PBEsol on HSE06 geometries run on diamond-cubic Ge (Fd-3m), P on Ge's site next to a vacancy of Ge, at the measured lattice, charge 0, spin 1/2, about Cs symmetry, nucleus: Ge with 4 Ge at 2.44 to 2.48 Å, 2.48 Å from the atom with the most spin, mean of 2 alike (remark: probably depends on the cell's size; sensitive to the k-mesh) finished: net spin on the atom (in its Voronoi cell) = 0.038 electrons